Simulation summary

1. monoclinic HfO2 (space group P2_1/c, #14), Li at an interstitial site next to a Ti substitutional on Hf, charge 0, spin 1/2, about C1 symmetry, nucleus: O with 1 Ti at 2.02 Å and 2 Hf at 2.03 Å, 2.02 Å from the atom with the most spin: DFT-HSE06 ¹⁷O isotropic hyperfine coupling constant 2.37 MHz, ¹⁷O dipolar hyperfine coupling T (A∥ = a_iso + 2T) -2.33 MHz, ¹⁷O NQCC 0.96 MHz, electric field gradient asymmetry parameter 0.66, ∫(ρ↑ − ρ↓) dV over the atom's Voronoi cell 0.014 electrons, net p-electron spin within the atom's projector augmented-wave sphere 0.001 electrons
2. the reaction Pt(CH3)2(CO)2* → Pt(CH3)2(CO)* + CO* on Si-terminated PtSi(011) (axes b < a < c) precovered with 5.7 Cl per nm², 1.58 nm² cell: harmonic transition-state theory on r2SCAN+rVV10//rev-vdW-DF2 (remark: the same calculation in rev-vdW-DF2 missed its lab check on clean surfaces' barriers; may be too fast, as any rise to the separated fragments isn't counted) log10 of the probability of reaction per impinging gas molecule at 300 °C, provided the layer does not block it -11.0
3. uncovered (110) face of molybdenum, Si atom (in C8H20N2Si; bonded to H and 2 N, and to 2 Mo of the surface) of reacted SiH2(NEt2)2 (split into C8H21N2Si (on Mo) and H (on Mo)), at a coverage of 0.65/nm²: RPBE ΔSCF on r2SCAN+rVV10 geometries (remark: not checked against measurements; other products may be lower) core-level Si 2p3/2 binding-energy shift (relative to Si bonded to 2 H and 2 N in gaseous SiH2(NEt2)2, after adding the adsorbate-free surface's work function) -1.00 eV
4. wurtzite Zn0.67Mg0.33O:Si with 2.08% cation-site substitution and 2.08% of cation sites vacant for charge compensation, fully relaxed, one Zn30Mg16SiO48 SQS, lowest unconstrained polarization switching pathway found for 48 f.u.: r2SCAN+rVV10 (remark: not checked against measurements) polarisation switching barrier 36.8 meV per formula unit
5. Ge-I, substitutional Co, at the measured lattice, charge 0, spin 1/2, about C3v symmetry, nucleus: Ge with 4 Ge at 2.44 to 2.45 Å, 4.01 Å from the atom with the most spin, mean of 3 alike: DD-PBE0 on HSE06 geometries (remark: may be spin-contaminated) ∫(ρ↑ − ρ↓) dV over the atom's Voronoi cell 0.014 electrons
6. protolytic elimination of HCl from WO(OH)Cl3 + H2O to form WO(OH)2Cl2 in the gas phase: CCSD(T)//ωB97X-D3(BJ) (remark: the same calculation in ωB97M-V missed its lab check on transition metals' reaction enthalpies) reaction enthalpy ΔHr (298 K) -5.9 kJ mol⁻¹
7. diffusion of the interstitial F along the (112)[1-10] symmetric tilt grain boundary in C11b MoSi2: RPBE (remark: not checked against measurements; some host atoms leave their sites in the lowest form; not relaxed in its magnetic state) E_seg relative to the same defect in bulk MoSi2 (negative = bound) -3.01 eV
8. the reaction RuH(PF3)2* → Ru(PF3)2* + H* on Al/Ru-terminated RuAl(110): RPBE//rev-vdW-DF2 (remark: this method puts whole depositions too far uphill; a pose with a barely broken bond is lower) ΔrE for separately adsorbed species -0.36 eV
9. O interstitial near the amorphous Al2O3/amorphous InGaZnO4 interface, depth 1.5 Å in a-InGaZnO4 from interface 2, q = 0: 1 Al and 1 O neighbours, q = -2: 1 Al and 2 In neighbours: DFT-HSE06 (remark: one site in one model; includes a wider rearrangement of the stack; not converged with the cell's size; this method missed its lab check) defect effective U parameter centered on charge state -1 -0.45 eV
10. a-InGaZnO (In:Ga:Zn = 1:1:2), O atom (neighbours Ga at 1.91 Å (which has 4 O), Ga at 1.98 Å (4 O), In at 2.19 Å (5 O), In at 2.26 Å (6 O); 2.0 Å from the defect) at an O vacancy (charge +2; the missing O was bonded to 1 In and 2 Ga; nearest metals Ga at 1.8 Å, In at 2.4 Å, Ga at 2.7 Å, Ga at 3.2 Å and In at 3.6 Å): HSE06 ΔSCF on r2SCAN geometries (remark: not checked against measurements; a learned potential made the glass; without the cell's charged background, about 0.2 eV higher per unit of positive charge) EB(O 1s) − ⟨EB(O 1s, defect-free film)⟩ 1.04 eV
11. parallel-plate capacitor of wurtzite-type Al0.67Sc0.33N(0001) with both W(110) plates grounded, 8 cation planes thick, ordered alloy with zigzag chains of the rarer cation, bcc W strained to fit the film, abrupt single-domain model, with 1/3 N added for each outermost cation at its top interface, polarized toward the top interface: TASK on r2SCAN+rVV10 geometries (remark: not checked against measurements) n-type Schottky barrier shift at the top interface with respect to the stoichiometric case 0.11 eV
12. MoP (space group P-6m2, #187), Fe_i migration: DFT-r2SCAN Q_Bader(Fe), lowest-energy state -0.23 e, magnetic moment of the iron atom in the minimum-energy configuration 1.12 μ_B, defect relaxation volume in the ground state 12.9 Å3, shortest Fe-P distance in the lowest-energy state 2.05 Å, shortest Fe-Mo distance in the lowest-energy state 2.54 Å
13. bimolecular gas-phase exchange RuHCl3 + BH3 → RuH2Cl2 + BH2Cl: CCSD(T)//ωB97X-D3(BJ) (remark: not checked against measurements; a ground state's spin is unsure; one step's saddle wasn't found in DFT; its basis overbinds saddles with such heavy atoms, so the barrier is probably too low) relative enthalpy of the triplet transition state for step 2 of 2 at 298 K (separated reactants = 0) -89.4 kJ mol⁻¹
14. Al(CH3)2Cl adsorbed on Al/Ni-terminated NiAl(110) precovered with 22.4 Ni per nm², 0.94 nm² cell: rev-vdW-DF2 (remark: the surface itself rearranges; the program warned about an electronic state; the layer rearranges into a higher form than its reference, and a lower one may exist) smallest bond length between Al of the adsorbate and Ni of the surface 2.37 Å, smallest bond length between C of the adsorbate and Ni of the surface 1.97 Å, smallest bond length between Cl of the adsorbate and Ni of the surface 2.21 Å, longest Al-C bond length in the adsorbate 2.29 Å, Al–Cl bond distance in the adsorbate 2.31 Å
15. one Ba interstitial in porous carbon-doped oxide (SiCOH) with a methyl-to-Si ratio of 2/3, charge 0 e, most stable site in each amorphous cell, cell-averaged: PBEsol on r2SCAN geometries (remark: not checked against measurements; the glass is a bond-switching model) solution energy relative to bulk Ba -0.19 eV, solution energy (atomic Ba reference) -2.30 eV
16. gaseous HfCl(OMe)2, name: chlorodimethoxohafnium: binary-encounter-Bethe (BEB) theory on G0W0 levels//ωB97X-D3(BJ) (remark: not checked against measurements) Maxwellian-averaged ionization rate coefficient at an electron temperature of 2 eV 9.5e-16 m³/s, Maxwellian-averaged ionization rate coefficient at an electron temperature of 3 eV 5.4e-15 m³/s, Maxwellian-averaged ionization rate coefficient at an electron temperature of 5 eV 2.9e-14 m³/s, Maxwellian-averaged ionization rate coefficient at an electron temperature of 10 eV 1.3e-13 m³/s
17. HfSiO4 (space group I41/amd), Al on Si's site next to interstitial H, charge +1, spin 1/2, about C1 symmetry, nucleus: Hf with 8 O at 2.05 to 2.31 Å, 2.2 Å from the atom with the most spin: DFT-HSE06 (remark: the isotropic part lacks core polarization) ¹⁷⁷Hf A-tensor eigenvalue of smallest magnitude -12.8 MHz, ¹⁷⁷Hf principal hyperfine coupling constant (middle by magnitude) -13.2 MHz, largest-magnitude principal value of the ¹⁷⁷Hf hyperfine tensor -15.3 MHz
18. 4H-SiC, Ti substitutional on Si next to a S substitutional on C, 4H polytype, charge +1, spin 1/2, on the quasi-cubic site of C and the quasi-cubic site of Si, about Cs symmetry, nucleus: S with 3 Si at 2.17 to 2.19 Å and 1 Ti at 2.39 Å, part of the defect, 2.39 Å from the atom with the most spin: r2SCAN on HSE06 geometries (remark: not fully relaxed; the isotropic part lacks core polarization) A_iso(³³S) -9.86 MHz, ³³S anisotropic hf interaction constant b (A_parallel = a_iso + 2b) 0.21 MHz
19. ZrSiO4 (space group I4_1/amd, #141), Zr vacancy next to a F substitutional on O, charge 0, spin 1/2, about C1 symmetry, nucleus: O with 1 Si at 1.61 Å and 2 Zr at 2.14 to 2.28 Å, 2.71 Å from the atom with the most spin: DFT-HSE06 (remark: this charge is never the stable one) ¹⁷O isotropic hyperfine coupling constant -1.08 MHz, ¹⁷O dipolar hyperfine coupling T (A∥ = a_iso + 2T) -4.25 MHz, ∫(ρ↑ − ρ↓) dV over the atom's Voronoi cell 0.021 electrons, net p-electron spin within the atom's projector augmented-wave sphere 0.020 electrons
20. O vacancy with added H near the SiO2/Si(001) interface, 0.5 Å into the a-SiO2 from interface 1: DFT-r2SCAN (remark: one site in one model; shallow levels aren't counted) stable charge state at the Si VBM 1 e, q at EF = E_CBM of Si -1 e
21. zinc-blende InP, Hf_i migration, path: the lowest for long-range travel, charge +4: DFT-r2SCAN (remark: this method missed its lab check) energy barrier to migration with the cell volume changed hydrostatically by -1.5% 2.494 eV, energy barrier to migration with the cell volume changed hydrostatically by +1.5% 2.466 eV, activation energy for migration in the most favorable orientation, (001) biaxial strain of -2% 2.469 eV, activation energy for migration in the most favorable orientation, (001) biaxial strain of +2% 2.433 eV, migration energy at -1% strain under uniaxial stress along [110], most favorable orientation 2.457 eV, migration energy at +1% strain under uniaxial stress along [110], most favorable orientation 2.452 eV
22. perovskite-phase SrZrO3 with 2 interstitial hydrogen and 1 strontium vacancy for every 8 formula units, Pm-symmetry configuration, lowest in energy of those found, stress σ = 0, pseudocubic directions with c ≥ b ≥ a: PBEsol on r2SCAN+rVV10 geometries (remark: this method missed its lab check) a-axis high-frequency permittivity ε∞ 4.58, high-frequency relative permittivity ε∞ in the b direction 4.59, optical-frequency dielectric constant for E ∥ c 4.38
23. Si2CN4 (space group Aea2, #41), B substitutional on Si: DD-RSH-CAM (remark: a lower state may be missing; this method missed its lab check on levels) classical NMP barrier (e⁻ capture, initial charge state 0) 2.83 eV
24. amorphous InGaZnO4 network, reaction In-O + NH3 → In-NH2 + H-O of one molecule with one In-O bond, at one representative 2.19 Å In–O bond, attacked In coordinated by 6 O, leaving O by 4 In at 108°, 112° and 139° to that bond: rev-vdW-DF2 on r2SCAN+rVV10 geometries (remark: barely checked against measurements; a learned potential made the glass; probably about 0.2 eV too low, to judge by coupled cluster on molecules; the search is unsure in glasses with a metal; the attacked bond doesn't fully break) E(TS) − E(free molecule) − E(empty glass) 2.61 eV, energy barrier relative to the most stable pre-reaction complex at the bond 1.21 eV
25. h-BN, Mg substitutional on B next to a Mg substitutional on B, at the measured lattice, charge -2, atom: Mg with 3 N at 1.88 to 2.00 Å, part of the defect: HSE06 ΔSCF on r2SCAN geometries (remark: such values missed their lab check, which had only other elements; the frozen core may make Mg's shifts 10 to 20% too large) Mg 2p core-level binding energy shift relative to substitutional Mg on the B site in charge state -1 0.28 eV
26. [Ge(C2O4)2(OH)(H2O)]⁻ anion in water, octahedral, singlet, ligand bound by 4 carboxyl O; ligand, in any protonation state: oxalate: B3LYP-D4/C-PCM with no outer waters internuclear distance between the most positively charged H and the O bonded to it 0.974 Å, zero-point energy 245.0 kJ mol⁻¹, CN of Ge 6
27. near-interface C_Si defect in SiO2/4H-SiC(1-100), 0.3 Å from interface 1 in a-SiO2, coordinated by 1 C and 3 O: HISS (remark: one site in one model; includes a wider rearrangement of the stack; involves a charge that breaks a bond of the interface's own; the same calculation in HSE06 missed its lab check) defect effective U parameter centered on charge state -1 -2.23 eV
28. Si2N2O (space group Cmc2_1, #36), P substitutional on Si next to a P substitutional on Si, charge +1, spin 1/2, about C1 symmetry, nucleus: N with 1 P at 1.66 Å and 2 Si at 1.74 to 1.75 Å, 1.66 Å from the atom with the most spin: DD-PBE0 on HSE06 geometries (remark: this charge is never the stable one) isotropic ¹⁴N hfcc 31.4 MHz, ¹⁴N dipolar HFCC A_dip (A∥ = A_iso + 2A_dip) 6.02 MHz, quadrupolar coupling constant CQ for nitrogen-14 -2.84 MHz, ∫(ρ↑ − ρ↓) dV over the atom's Voronoi cell 0.112 electrons
29. wet chemical oxidation of the Al-P bond in AlP (cluster model AlCl2(H2O)-PH2) by aqueous Br2, reactants plus 3 explicit H2O, etchant conc. 1 M, multistep oxidative route: B3LYP-D4/C-PCM (remark: this method missed its lab check; rough, as its top isn't a saddle; the metal has fewer neighbors than in many solids, so may react far more easily than its film; the metal may hold too few waters; ωB97M-V's barriers on metals are below measured ones) increase in Gibbs energy at 25 °C across the pair of points setting the barrier in ωB97M-V 7.7 kJ mol⁻¹
30. bare Ir(111), band of the skeletal bend at CH bonded to two C and Ir (the 2nd highest in wavenumber of 3 such; 2 modes per cell) at the reacting site before the step C5H5* + H* → CpH (earlier: CpH dissociates at a bond to H), 1.0 nm² cell: DFT-PBEsol (remark: not checked against measurements) IR intensity per cell with the field normal to the surface 0.1 km/mol
31. a-InGaZnO (In:Ga:Zn = 2:1:1), O atom (bonded to 2 In and 2 Zn; 3.29 Å from the defect) at an O vacancy with one H 2.6 Å away (charge -1; as H on metal; the missing O was bonded to 2 In and 2 Zn; the metals nearest to the vacant site are Zn at 1.6 Å, In at 1.9 Å, In at 2.1 Å, Zn at 2.5 Å and Zn at 3.5 Å): HSE06 on r2SCAN geometries (remark: such values missed their lab check; a learned potential made the glass; metals trap two of the electrons, and in HSE06 such forms are almost never as stable as charge +1) ¹⁷O quadrupolar coupling constant C_Q 1.39 MHz
32. CCHCH2CHCCHCHC* + O* → CCHCHCHCCHCHC* + OH* on Pt(111): optB88-vdW//rev-vdW-DF2 (remark: the same calculation in rev-vdW-DF2 missed its lab check) transition-state energy relative to the separately adsorbed reactants 1.52 eV